## Fe7Ni2 (P-3m1), +3.6% biaxial strain in the (0001) plane
HSE06 results
net spin moment: 2.5 μB per atom

## Ni12AlAgCu2 (P-1), +3% biaxial strain in the (010) plane, other dimensions held
HSE06 results
net spin moment: 0.7 μB per atom